Simulation summary

low-density amorphous structure of InGaZnO4 at 4.75 grams per cubic centimetre, O atom (bonded to 1 In and 2 Ga; 3.75 Å from the defect) at interstitial H (charge +1; as a hydroxyl; nearest metals Zn at 2.5 Å, In at 2.6 Å, Zn at 2.6 Å, In at 2.8 Å and In at 3.0 Å) | HSE06 on r2SCAN geometries (remark: such values missed their lab check; a learned potential made the glass) | ¹⁷O quadrupolar coupling constant C_Q: 4.58 MHz